First-principles data

## hexagonal AlAg (space group P-6m2, no. 187)
GGA-PBE results
density of states N(E) averaged over approximately E_F ± 0.4 eV: 0.257 states/eV per atom

## MgZn2-type Al2Hf, neutral boron at an interstitial site, Al-rich environment, 36 atoms per supercell
AM05 results
remark: doubtful: it includes the strain energy of another functional's geometry
defect formation energy: 2.2 eV

## NaLaTe2 (space group R-3m), (10-10) surface, 7.9 Å film
vdW-DF-C09 results
remark: doubtful: it includes the strain energy of another functional's geometry
γ_surf: 0.9 J/m2

## rhombohedral AlBN2(11-20) (space group R3m, no. 160), slab thickness = 7.2 Å
r²SCAN results
VBM depth below vacuum: 5.0 eV